{"compound": "Zn6S5Se", "space_group": "No. 156", "system": "(0001) biaxial strain, ε∥ = -3%, ε⊥ = 0", "method": "SevenNet-l3i5 (machine-learned potential)", "energy relative to the unstrained cell [meV/atom]": 20.14, "mean in-plane stress, positive in tension [GPa]": -5.512}
{"compound": "Nb3TaC2N2", "space_group": "No. 25", "system": "(100) biaxial strain, ε∥ = -2.25%, ε⊥ = 0", "method": "MACE-MPA-0 (machine-learned potential)", "energy relative to the unstrained cell [meV/atom]": 27.50, "mean in-plane stress, positive in tension [GPa]": -18.61}
{"compound": "Cu3Ba2O4Cl2", "space_group": "No. 139", "system": "applied [001]–[100] shear of +0.75%", "method": "PET-OMAD-S (machine-learned potential)", "energy relative to the unstrained cell [meV/atom]": 0.038, "shear stress [GPa]": 0.096}
{"compound": "C", "space_group": "Fd-3m", "system": "+1.2% biaxial strain in the (001) plane", "method": "vdW-DF-cx", "energy relative to the unstrained cell [meV/atom]": 5.241, "mean in-plane stress, positive in tension [GPa]": 13.21}
{"compound": "wurtzite BeSe", "space_group": "P63mc", "system": "-3% biaxial strain in the (0001) plane", "method": "PBE", "energy relative to the unstrained cell [meV/atom]": 18.75, "mean in-plane stress, positive in tension [GPa]": -4.970}
{"compound": "Sn2InCuAg4", "space_group": "No. 6", "system": "-3% equibiaxial strain in (010)", "method": "PET-OMat-S (machine-learned potential)", "energy relative to the unstrained cell [meV/atom]": 6.783, "mean in-plane stress, positive in tension [GPa]": -1.837}
{"compound": "Ge3Si3N8", "space_group": "No. 9", "system": "+2% equibiaxial strain in (100)", "method": "PET-OMAD-S (machine-learned potential)", "energy relative to the unstrained cell [meV/atom]": 10.38, "mean in-plane stress, positive in tension [GPa]": 7.180}
{"compound": "Hg5S3SeTe", "space_group": "No. 160", "system": "-1.5% equibiaxial strain in (0001)", "method": "CHGNet 0.3.0 (machine-learned potential)", "energy relative to the unstrained cell [meV/atom]": 1.786, "mean in-plane stress, positive in tension [GPa]": -0.672}
{"compound": "Zn2Hg3Se2Te3", "space_group": "No. 160", "system": "+2.4% [11-20] uniaxial strain", "method": "Stillinger-Weber (force field)", "energy relative to the unstrained cell [meV/atom]": 2.501, "uniaxial stress, positive in tension [GPa]": 1.197}
{"compound": "tetragonal zirconia", "system": "-1% equibiaxial strain in (001)", "method": "vdW-DF-cx", "energy relative to the unstrained cell [meV/atom]": 4.031, "mean in-plane stress, positive in tension [GPa]": -5.841}
{"compound": "VTaN2", "space_group": "No. 156", "system": "-3% [0001] uniaxial strain", "method": "PET-OMat-S (machine-learned potential)", "energy relative to the unstrained cell [meV/atom]": 17.31, "uniaxial stress, positive in tension [GPa]": -17.43}
{"compound": "Ni2PAs", "space_group": "No. 12", "system": "+2.4% equibiaxial strain in (100)", "method": "SevenNet-l3i5 (machine-learned potential)", "energy relative to the unstrained cell [meV/atom]": 10.15, "mean in-plane stress, positive in tension [GPa]": 4.929}
{"compound": "CCTO (calcium copper titanate)", "system": "+0.75% equibiaxial strain in (001)", "method": "SevenNet-0 (machine-learned potential)", "energy relative to the unstrained cell [meV/atom]": 1.353, "mean in-plane stress, positive in tension [GPa]": 2.763}
{"compound": "Sc3Y2N5", "space_group": "No. 12", "system": "(001) biaxial strain, ε∥ = +1.5%, ε⊥ = 0", "method": "PET-MAD-S 1.6 (machine-learned potential)", "energy relative to the unstrained cell [meV/atom]": 7.295, "mean in-plane stress, positive in tension [GPa]": 5.904}
{"compound": "cubic potassium bismuthide", "system": "+2% [110] uniaxial strain", "method": "r2SCAN", "energy relative to the unstrained cell [meV/atom]": 0.823, "uniaxial stress, positive in tension [GPa]": 0.342}
{"compound": "InAlSc8N10", "space_group": "No. 10", "system": "(001) biaxial strain, ε∥ = +4.5%, ε⊥ = 0", "method": "LDA", "remark": "doubtful", "energy relative to the unstrained cell [meV/atom]": 69.42}